{"formula": "SiGe", "sg": "P-3m1", "case": "+3% biaxial strain in the (0001) plane, other dimensions held", "xc": "GGA-PBEsol", "E(ε) − E(0) [meV/atom]": 22.83, "average in-plane stress (tensile positive) [GPa]": 5.446}
{"formula": "cubic diamond (C)", "case": "biaxial ε_∥ = +2%, (001) plane", "xc": "GGA-PBEsol", "remark": "doubtful", "E(ε) − E(0) [meV/atom]": 15.56}
{"formula": "Al1 N2 Sc1", "sg": "#123", "case": "+3.6% uniaxial strain parallel to [110]", "xc": "PET-MAD-S 1.6 (machine-learned potential)", "E(ε) − E(0) [meV/atom]": 12.46, "uniaxial stress (+ tensile, − compressive) [GPa]": 10.40}
{"formula": "Be1 S2 Zn1", "sg": "#115", "case": "-2.4% uniaxial strain parallel to [001]", "xc": "MACE-MPA-0 (machine-learned potential)", "E(ε) − E(0) [meV/atom]": 2.298, "uniaxial stress (+ tensile, − compressive) [GPa]": -1.738}
{"formula": "B1 SrO", "case": "(001)-plane biaxial strain: -3%, cell clamped out of plane", "xc": "GGA-PBE", "E(ε) − E(0) [meV/atom]": 22.95, "average in-plane stress (tensile positive) [GPa]": -7.610}
{"formula": "As1 B2 Sb1", "sg": "#115", "case": "biaxial ε_∥ = +1%, (100) plane", "xc": "PET-OMat-S (machine-learned potential)", "E(ε) − E(0) [meV/atom]": 2.564, "average in-plane stress (tensile positive) [GPa]": 2.553}
{"formula": "rocksalt CaO", "sg": "#225", "case": "biaxial ε_∥ = +2.4%, (001) plane", "xc": "PET-MAD-S 1.6 (machine-learned potential)", "E(ε) − E(0) [meV/atom]": 10.97, "average in-plane stress (tensile positive) [GPa]": 4.996}
{"formula": "rocksalt SrS", "case": "+3.6% uniaxial deformation along [111], cell otherwise fixed", "xc": "PET-OMAD-S (machine-learned potential)", "E(ε) − E(0) [meV/atom]": 8.680, "uniaxial stress (+ tensile, − compressive) [GPa]": 2.898}
{"formula": "C2 Hf1 Si1", "sg": "#160", "case": "+2% uniaxial deformation along [0001], cell otherwise fixed", "xc": "optB88-vdW", "E(ε) − E(0) [meV/atom]": 5.893, "uniaxial stress (+ tensile, − compressive) [GPa]": 7.096}
{"formula": "NaCl-type SrSe", "case": "+4.5% shear deformation between [001] and [110]", "xc": "DFT-LDA", "E(ε) − E(0) [meV/atom]": 4.017, "shearing stress [GPa]": 0.992}
{"formula": "gamma-TiCu", "sg": "#129", "case": "biaxial ε_∥ = +1%, (001) plane", "xc": "PET-OMat-S (machine-learned potential)", "E(ε) − E(0) [meV/atom]": 1.486, "average in-plane stress (tensile positive) [GPa]": 1.685}
{"formula": "antifluorite Be2C", "case": "+1.6% uniaxial strain parallel to [111]", "xc": "optB86b-vdW", "E(ε) − E(0) [meV/atom]": 2.312, "uniaxial stress (+ tensile, − compressive) [GPa]": 6.712}
{"formula": "rutile RuO2", "case": "biaxial ε_∥ = +3%, (001) plane", "xc": "GFN1-xTB (tight binding)", "E(ε) − E(0) [meV/atom]": 17.36, "average in-plane stress (tensile positive) [GPa]": 7.326}
{"formula": "Al1 Na1 Si1", "sg": "#129", "case": "biaxial ε_∥ = +2%, (001) plane", "xc": "GGA-PBEsol", "E(ε) − E(0) [meV/atom]": 5.194, "average in-plane stress (tensile positive) [GPa]": 1.965}
{"formula": "tetragonal BaO2", "case": "biaxial ε_∥ = +1.2%, (001) plane", "xc": "GGA-PBE", "E(ε) − E(0) [meV/atom]": 2.147, "average in-plane stress (tensile positive) [GPa]": 1.780}
{"formula": "Ba2N", "sg": "R-3m", "case": "+3% biaxial strain in the (0001) plane, other dimensions held", "xc": "GGA-PBEsol", "remark": "doubtful", "E(ε) − E(0) [meV/atom]": 11.18}